Calculated properties

vdW-DF2 gives orthorhombic Ni4Co (space group No. 71) a density of states within about 0.2 eV of the Fermi energy of 1.490 states/eV per atom, a spin polarisation in the vicinity of the Fermi level of -77.33 % and a largest local spin magnetic moment μ_spin of 1.740 μ_B. HSE06 gives tetragonal NiY5Se4 (space group No. 87) (+2.4% biaxial strain in the (001) plane, other dimensions held) a density of states within about 0.2 eV of the Fermi energy of 0.603 states/eV per atom, a strain energy Es of 13.70 meV per atom and a mean in-plane stress σ∥ (positive = tensile) of 3.498 GPa. PBEsol+SOC predicts that tetragonal NiCo3 (space group No. 139) has a density of states within about 0.2 eV of the Fermi energy of 1.021 states/eV per atom, a largest local spin magnetic moment μ_spin of 1.642 μ_B and a magnitude of the largest atomic orbital magnetic moment of 0.070 μ_B. r2SCAN gives Ni2CoCuIn8 (space group P422) a bulk modulus of 80 GPa. PBEsol gives orthorhombic AlSc2YN4 (space group No. 47) a VRH shear modulus G of 139.2 GPa, a polycrystalline Young's modulus (Hill) of 340.3 GPa, an isotropic Poisson ratio (VRH) of 0.222, a vL (polycrystal) of 9.017 km/s and a polycrystalline transverse sound velocity of 5.388 km/s. EAM (force field) gives tetragonal Ni6Pd2CoFe3 (space group No. 99) (+1.5% biaxial strain in the (110) plane) a strain energy Es of 3.716 meV per atom and a mean in-plane stress σ∥ (positive = tensile) of 3.302 GPa. WC gives trigonal InNi2 (space group No. 164) a density of states within about 0.2 eV of the Fermi energy of 0.675 states/eV per atom. PBEsol gives triclinic Fe3As2O8 (space group No. 2) (+2% biaxial strain in the (001) plane, other dimensions held) a net magnetic moment μ of 0.9 μB per atom. r2SCAN predicts that TaRuAl (space group Amm2) has a formation energy of -0.4 eV/atom. SCAN predicts that Ga2AlSb2As (space group C2221) (remark: doubtful: it includes the strain energy of another functional's geometry) has a formation energy of -0.3 eV/atom. When InS (orthorhombic, Pnnm) at ambient pressure is measured, the band gap is 1.9 eV. OFR2 gives tetragonal InS (space group No. 139) (at 1 GPa) a calculated bandgap of 0.2 eV. MACE-MPA-0 (machine-learned potential) predicts that Cu2InO4 (space group I41/a) has a softest optical mode frequency at q = 0 (negative if unstable) of 106.4 cm⁻¹. r2SCAN predicts that monoclinic Ni3PdTi2HfP4 (space group No. 6) (-1% biaxial strain in the (001) plane) has an a-axis length of 6.091 angstrom, a lattice constant b of 3.587 angstrom, a unit cell dimension c of 7.039 angstrom, a theoretical density of 7.349 g/cc, a mean nearest-neighbour distance of 2.331 angstrom and a shortest Pd–neighbor distance in the first coordination shell of 2.340 angstrom. HSE06 predicts that tetragonal ordered Cs0.25Rb0.25K0.5SrBi (space group No. 107) has an E_onset (α = 10 μm⁻¹) of 2.115 eV, a reflectance at 589 nm of 28.72 %, an index of refraction at 589 nm of 3.238, a k at 589 nm of 0.458, an index of refraction at 193 nm of 1.072 and a k at 193 nm of 1.129. r2SCAN+D3(BJ) gives monoclinic C7H11NO4 (space group No. 4) (at 1 GPa) a calculated bandgap of 5.0 eV. rVV10 gives tetragonal CaB2Te4 (space group No. 87) a reciprocal of the direction-averaged inverse hole effective mass of 0.558 m₀. SCAN gives trigonal NaGeBiTe3 (space group No. 156) (remark: doubtful: it includes the strain energy of another functional's geometry) a formation energy of -0.4 eV/atom. PBEsol predicts that W2Fe3As (space group P63/mmc) (spins 120° order) has a mean nearest-neighbour distance of 2.447 angstrom. HSE06 gives rhombohedral MnMo3Se8 (space group No. 166) (on the lattice of Cr3MnSe8) (remark: doubtful) a calculated bandgap of 0.0 eV. LDA predicts that orthorhombic Al4CO4 (space group No. 36) (+1% uniaxial strain along [100]) has a strain energy Es of 0.789 meV per atom and a uniaxial stress (+ tensile, − compressive) of 2.144 GPa. TPSS predicts that cubic GaV3C (space group No. 221) has a net magnetic moment μ of 0.3 μB per atom. r2SCAN+D3(BJ) gives trigonal Sn2VTiS8 (space group No. 164) (-2.4% biaxial strain in the (0001) plane) a calculated bandgap of 0.0 eV. PET-OMat-S (machine-learned potential) gives Hg7In (space group Fm-3m) a formation energy of 0.0 eV/atom. PBEsol0 predicts that In2Ga2B4AsP7 (space group P1) (P1 order with 17% unlike pairs) (remark: doubtful: a label or description may not fit the structure that was computed) has a calculated lowest direct bandgap of 1.609 eV.